Simulation summary

Mn_Al substitution at the Σ3 (111)[1-10] STGB in CsCl-type RuAl, 6.49 solute atoms per nm² | PBEsol + Landauer transport (remark: the same calculation in r2SCAN missed its lab check on pure metals' clean boundaries; the solute hardly binds there; the solute's site lies off the boundary plane; what a magnetic solute adds depends strongly on the functional; may not be converged) | specific resistance of one spin channel alone (spin up): 4.18 fΩ m² | specific resistance of one spin channel alone (spin down): 3.18 fΩ m²